Compound & Space group & Theory & Result \\
\hline
orthorhombic Ba$_{4}$PtZn$_{3}$ & No. 25 & r²SCAN & minimum Pt–Zn interatomic distance 2.62 Å; nearest-neighbour spacing d(Zn–Zn) 2.64 Å; minimum Ba–Pt interatomic distance 3.25 Å; minimum Ba–Zn interatomic distance 3.30 Å \\
rhombohedral zirconium monofluoride & No. 166 & r2SCAN+rVV10 & minimum Zr–F interatomic distance 2.27 Å \\